DFT results

ordered In$_{0.8}$Ga$_{0.2}$P (space group I-4), Al$_\text{In}$, 6.25% Al-doped; HSE06 hybrid DFT; unit cell dimension a: 9.150 Å; c lattice constant: 5.793 Å; mean dopant–neighbour distance over the 4 closest atoms: 2.398 Å; ΔV/V (per-atom volumes): -1.151 %
BiTeO4 (space group P1), As substituting for Bi (site 3 of 3), 1 in 8; r2SCAN meta-GGA; unit cell dimension a: 5.648 Å; b: 7.035 Å; c lattice constant: 9.897 Å; mean dopant–neighbour distance over the 5 closest atoms: 2.148 Å; ΔV/V (per-atom volumes): -0.056 %
MAX-phase niobium gallium carbide, Sn$_\text{Ga}$, 1/8 substitution; r2SCAN meta-GGA; unit cell dimension a: 3.148 Å; c lattice constant: 13.63 Å; mean dopant–neighbour distance over the 12 closest atoms: 3.017 Å; ΔV/V (per-atom volumes): 1.175 %
Cd$_{5}$Zn$_{2}$S$_{4}$Se$_{3}$ (space group R3m); r2SCAN meta-GGA; unit cell dimension a: 4.118 Å; c lattice constant: 71.71 Å
MgNi4Zn (space group F-43m), In substituting for Zn, 1 in 4; r2SCAN meta-GGA; unit cell dimension a: 6.685 Å; mean dopant–neighbour distance over the 16 closest atoms: 2.830 Å; ΔV/V (per-atom volumes): 1.807 %
Ba$_{4}$PoI$_{4}$ (space group C2/m), S$_\text{I}$ (5-fold site), 1/12 substitution; r2SCAN meta-GGA; unit cell dimension a: 16.18 Å; b: 4.956 Å; c lattice constant: 12.14 Å; mean dopant–neighbour distance over the 5 closest atoms: 3.154 Å; ΔV/V (per-atom volumes): -0.957 %
ZrTiVN$_{3}$ (space group P3m1); r2SCAN meta-GGA; unit cell dimension a: 3.068 Å; c lattice constant: 7.420 Å
ZrW$_{2}$O$_{8}$ (zirconium tungstate), S$_\text{O}$ (1-fold site) in a sheet, 1/24 substitution; HSE06 hybrid DFT; unit cell dimension a: 5.907 Å; separation of the outermost nuclei along the surface normal: 7.353 Å; mean separation between the doped site and its nearest neighbour (NN): 2.117 Å; relative variation of the area per atom: -0.112 %
AgBr$_{3}$ (space group R-3m); r2SCAN meta-GGA; unit cell dimension a: 4.231 Å; c lattice constant: 24.24 Å; mass density: 4.607 g cm⁻³; average nearest-neighbor distance: 2.640 Å; shortest interatomic distance: 2.570 Å
LaCu4Ga6 (space group P-6m2), Pb substituting for Ga (12-fold site), 1 in 18; r2SCAN meta-GGA; unit cell dimension a: 7.137 Å; c lattice constant: 4.093 Å; mean dopant–neighbour distance over the 12 closest atoms: 2.977 Å; ΔV/V (per-atom volumes): 2.632 %
CoZnO$_{2}$ (space group Pc); DFT (PBEsol); unit cell dimension a: 3.158 Å; b: 5.590 Å; c lattice constant: 6.052 Å
HgSbAs (space group P3m1); DFT (PBEsol); unit cell dimension a: 3.961 Å; c lattice constant: 5.515 Å